Computed values

compound & symmetry & case & method & remark & average outward displacement of the defect's nearest neighbors [Å] & largest atomic shift in the host crystal [Å] \\
\hline
Hf5Cu3 & P4/mmm & neutral Hf-on-Cu antisite (13-fold site), 32-atom cell & r2SCAN & - & 0.048 & 0.232 \\
CsBiO$_2$ & C2/c & neutral vacancy on the Bi sublattice, 32-atom cell & HSE06 & - & 1.199 & 2.670 \\
Fe$_3$Pt$_2$Ni$_3$ & Pmmm & neutral antisite Fe on the Pt sublattice, 32-atom cell & r2SCAN & - & -0.034 & 0.055 \\
YMnRuC$_2$ & I-4m2 & neutral vacancy on the Mn sublattice, 25-atom cell & PBEsol & - & 0.467 & 0.476 \\
Ti$_2$CoAl & I4/mmm & neutral antisite Ti on the Co sublattice, 32-atom cell & r2SCAN & doubtful & 0.090 & 0.101 \\
LaIrZn & Pnma & neutral vacancy on the Zn sublattice, 24-atom cell & r2SCAN & - & 0.140 & 0.262 \\
Zn4S2SeTe & Pmm2 & neutral S-on-Te antisite, 32-atom cell & r2SCAN & - & -0.216 & 0.217 \\
Zr$_4$CN$_3$ & P-1 & neutral vacancy on the Zr sublattice (site 5 of 5), 32-atom cell & r2SCAN & - & 0.115 & 0.139 \\
C49 titanium disilicide & - & neutral vacancy on the Ti sublattice, 30-atom cell & r2SCAN & - & -0.090 & 0.162 \\
CsGaSe$_2$ & C2 & neutral vacancy on the Ga sublattice (site 2 of 2), 32-atom cell & r2SCAN & - & -0.020 & 0.881 \\
In3GaAs3Sb & Amm2 & neutral In vacancy (next to 4 As), 32-atom cell & r2SCAN & - & -0.243 & 0.301 \\
ordered SnPtS$_{2.5}$Se$_{1.5}$ & Pm & neutral vacancy on the Se sublattice (site 2 of 3), 24-atom cell & r2SCAN+D3(BJ) & - & 0.063 & 0.147 \\
Hf$_6$C & P-31m & neutral vacancy on the C sublattice, 28-atom cell & r2SCAN & - & 0.006 & 0.033 \\
LaScC & Pmmn & neutral C vacancy, 36-atom cell & r2SCAN & - & 0.094 & 0.114 \\
manganese diboride (MnB$_2$) & P6/mmm & neutral antisite Mn on the B sublattice, 24-atom cell & PBEsol & - & 0.090 & 0.284 \\
RaAg$_2$SnS$_4$ & I222 & neutral vacancy on the Sn sublattice, 32-atom cell & r2SCAN & - & 0.009 & 0.219 \\